Computed values

PBEsol ΔSCF on r2SCAN+rVV10 geometries predicts that an F atom (bonded to B; accepting an H bond from N, accepting an H bond from O) of intact adsorbed BF3 on aminated monoclinic HfO2(001) (bridging NH2: 3.8 nm⁻², bridging OH: 3.8 nm⁻²) (coverage 0.95 per nm²) (remark: its lab check passed, but had no case like this; the surface is metastable, as it has a lower form) has a F 1s binding energy (referenced to the vacuum level of the adsorbate-free surface, calibrated to one measured line) of 690.68 eV.